DFT results

bixbyite In2O3 (Ia-3), P on In's site, C2-symmetric In site, charge +2, no free-carrier scattering, 1e20 defects/cm³ by HSE06 (partly with r2SCAN force constants) + T-matrix and Boltzmann transport (remark: the same calculation in r2SCAN missed its lab check on dopants that give free carriers; the defect's scattering is probably a little low) -> lattice thermal conductivity suppression (1 − κL/κL,0) at 300 K 37 %, increase in inverse thermal conductivity at 300 K 46 m K/kW